First-principles data

GGA-PBEsol run on Sn₃CdTe₄ (space group No. 123), Sb dopant on a Sn site (SbSn) (site 1 of 2), site fraction 1/12 finished: ΔE_sub = 0.67 eV
LDA run on La₄Ge₂As (space group No. 122), Si dopant on a Ge site (SiGe), site fraction 1/8 (remark: doubtful: it includes the strain energy of another functional's geometry) finished: ΔE_sub = 0.40 eV
MACE-MPA-0 (machine-learned potential) run on CdHg5Te6 (space group P1), Au substituting for Hg (site 3 of 5), 1 in 10 finished: ΔE_sub = 0.22 eV
GAM run on zinc-blende GaAs (space group F-43m), Te substituting for Ga, 1 in 27 (remark: doubtful) finished: ΔE_sub = 2.67 eV
r2SCAN+SOC run on LaPt4Al3 (space group R-3m), Zn substituting for Al (8-fold site), 1 in 21 (remark: doubtful: it includes the strain energy of another functional's geometry) finished: ΔE_sub = 1.06 eV
GGA-PBEsol run on Al₂InBP₄ (space group No. 38), Be dopant on a B site (BeB), site fraction 1/4 finished: ΔE_sub = -1.19 eV
r2SCAN+D3(BJ) run on TiSe₂O₆ (space group No. 146), Sc dopant on a Ti site (ScTi), site fraction 1/4 finished: ΔE_sub = 0.69 eV
r²SCAN run on Mn₂Ge (space group No. 194), Sb dopant on a Ge site (SbGe), site fraction 1/12 (remark: doubtful) finished: ΔE_sub = 0.75 eV
r²SCAN run on ZnZr₂N (space group No. 166), Hf dopant on a Zr site (HfZr), site fraction 1/14 finished: ΔE_sub = 0.03 eV
PET-OMAD-S (machine-learned potential) run on Ga₂YSb (space group No. 123), Bi dopant on a Sb site (BiSb), site fraction 1/8 finished: ΔE_sub = 0.31 eV
MACE-MPA-0 (machine-learned potential) run on PdMo₂V₃ (space group No. 123), Ti dopant on a vanadium site (Ti(V)) (next to 4 Mo, 4 Pd and 6 V), site fraction 1/12 finished: ΔE_sub = -0.58 eV
r²SCAN run on Cu₃Pd₂ (space group No. 12), Au dopant on a Pd site (AuPd), site fraction 1/12 finished: ΔE_sub = 0.13 eV
SOGGA11 run on AlGa₅P₆ (space group No. 25), N dopant on a P site (NP) (site 1 of 4), site fraction 1/12 finished: ΔE_sub = 0.47 eV
PET-OMat-S (machine-learned potential) run on Sc₂SbBi (space group No. 194), Ti dopant on a Sc site (TiSc), site fraction 1/16 finished: ΔE_sub = 1.31 eV
r²SCAN run on Hf₅Si₃ (space group No. 162), Ba dopant on a Hf site (BaHf) (15-fold site), site fraction 1/30 finished: ΔE_sub = 3.98 eV
PET-OMAD-S (machine-learned potential) run on Ta₃Ti₅N₄ (space group No. 99), Zr dopant on a Ti site (ZrTi) (site 1 of 5), site fraction 1/20 finished: ΔE_sub = 0.45 eV
LDA run on CdB2GeO6 (space group R-3), Sb substituting for Cd, 1 in 4 (remark: doubtful: it includes the strain energy of another functional's geometry) finished: ΔE_sub = 3.17 eV
HSE06+D3(BJ) run on ZrHf₃S₇Se (space group No. 6), Pt dopant on a Hf site (PtHf) (site 2 of 3), site fraction 1/6 (remark: doubtful: it includes the strain energy of another functional's geometry) finished: ΔE_sub = 5.05 eV
SevenNet-0 (machine-learned potential) run on Ga₃Ru₂Mg₃ (space group No. 189), Ni dopant on a Ru site (NiRu), site fraction 1/6 finished: ΔE_sub = 0.19 eV
rev-vdW-DF2 run on In₅PtCa (space group No. 123), Ge dopant on an In site (GeIn) (11-fold site), site fraction 1/20 (remark: doubtful: it includes the strain energy of another functional's geometry) finished: ΔE_sub = 0.37 eV
GGA-PBEsol run on Si-III, substitutional As (AsSi), site fraction 1/64 finished: ΔE_sub = 0.30 eV
r²SCAN run on BaCaRu2O8 (space group P-1), N substituting for O (4-fold site), 1 in 24 finished: ΔE_sub = 2.87 eV
PET-OMAD-S (machine-learned potential) run on 1T-PtSe2 (space group P-3m1), Ga substituting for Pt, 1 in 9 (remark: doubtful: it includes the strain energy of another functional's geometry) finished: ΔE_sub = 0.11 eV
LDA run on 4M-YSeF, P dopant on a Se site (PSe) (site 4 of 4), site fraction 1/16 (remark: doubtful: it includes the strain energy of another functional's geometry) finished: ΔE_sub = 3.09 eV